{"formula": "distorted-rutile niobium dioxide", "sg": "I4₁/a", "case": "N interstitial defect (Nᵢ)", "xc": "r²SCAN", "remark": "this charge state isn't settled", "distance from the N atom to its nearest neighbour, Nb (charge +3) [Å]": 2.09, "distance from the N atom to its nearest neighbour, Nb (charge +1) [Å]": 2.10, "distance from the N atom to its nearest neighbour, Nb (charge -3) [Å]": 2.09}